Simulation summary

Formula  Space group  System  Theory  Remark  Result
a-InGaZnO4 model prepared by cooling at 270 K/ps  -  H atom (neighbours Zn at 1.71 Å (which has 3 O), In at 1.94 Å (5 O); nearest O at 2.67 and 2.74 Å) at interstitial H (charge -1; as H on metal; nearest metals Zn at 1.7 Å, In at 1.9 Å, Ga at 2.9 Å, In at 3.1 Å and Ga at 3.5 Å)  r2SCAN  such values missed their lab check, which had only other elements; a learned potential made the glass; usually not the lowest form at this charge; includes a lasting rearrangement of the glass  ²H quadrupole coupling constant C_Q 0.049 MHz; quadrupolar asymmetry 0.48
H-terminated Si0.5Ge0.5(100)-(2×1) (one H per dimer atom)  -  reaction Ge-H* + SiH4 → Ge-SiH3* + H2, lateral cell area 1.22 nm², under 10 Pa of gas  transition-state theory on ωB97M-V//r2SCAN+rVV10  r2SCAN+rVV10 missed its lab check on sticking probabilities; one random arrangement of the alloy  log₁₀ of the net reaction rate per surface site (s⁻¹) at 150 °C, side reactions ignored -23.0; log₁₀ of the net reaction rate per surface site (s⁻¹) at 250 °C, side reactions ignored -18.1; log₁₀ of the net reaction rate per surface site (s⁻¹) at 350 °C, side reactions ignored -14.8; log₁₀ of the net reaction rate per surface site (s⁻¹) at 450 °C, side reactions ignored -12.4
HfZrO4  #7  Ta-H pair (Ta_Hf–H_i), polar orthorhombic phase, Hf and Zr in alternate (001) planes, charge 0, C1 symmetry, local vibrational mode: the highest of 3, mainly a stretch of Ta-H  PBEsol at r2SCAN's lattice  -  vibrational frequency in the harmonic approximation 1667 cm^-1
Au solute at the Cu(111)∥bcc-Ta(110) CSL interface  -  solute coverage 1 atom per 0.78 nm², 14:10 coincidence cell, 10.2° rotation, Ta strained 3.1% and -2.7%  RPBE  the same calculation in r2SCAN missed its lab check; an idealized interface, with no sites tried inside the Ta; the conductor would break within itself first  change in Griffith work of interfacial separation per solute atom (Rice-Wang, negative if embrittling), solute on the copper fracture surface -0.14 eV
cubic Y2O3  Ia-3  vacancy of Y, charge +2, spin 3/2, on the Y site with 6 O at a mean 2.28 Å, about C2 symmetry, nucleus: Y with 6 O at 2.22 to 2.32 Å, 2.29 Å from the atom with the most spin, mean of 2 alike  r2SCAN on HSE06 geometries  the state is in doubt; the ground state is unsure; the isotropic part lacks core polarization  isotropic part of the ⁸⁹Y hyperfine tensor 2.38 MHz; ⁸⁹Y uniaxial hyperfine constant (A∥ − a_iso)/2 0.09 MHz
SiH2I2(ads) → SiH2I(ads) + I(ads) on the Mo(111) surface  -  -  rev-vdW-DF2  this method missed its lab check; it probably has a faster way to split; no saddle, as the path falls straight to the products; a reactant or product has no intact minimum; further bonds break past the saddle  forward barrier on the proposed reaction coordinate, measured from the adsorbed reactant 0.24 eV; maximum energy along the proposed reaction path, relative to the gas-phase reactant -1.03 eV
Sc at the Σ11 (113)[1-10] STGB in fcc Rh  -  substitutional solute on the Rh site, 2.78 atoms nm⁻²  PBEsol + Landauer transport  the same calculation in r2SCAN missed its lab check on pure metals' clean boundaries; may not be converged  solute-induced increase in specific grain boundary resistance 0.173 fΩ m²; areal resistance 0.375 fΩ m²; mean probability of electron backscattering at the interface 46.8 %; areal Landauer conductance 1.248 ×10¹⁵ S/m²
gaseous Sn(SH)3  -  name: tris(sulfanyl)tin  CCSD(T)//ωB97X-D3(BJ)  not checked against measurements  ionisation energy (vertical) 8.00 eV; adiabatic ionization potential 7.18 eV; electron affinity at the fixed neutral geometry 2.47 eV; adiabatic electron affinity (AEA) 3.20 eV; vertical detachment energy (VDE) of the anion 3.71 eV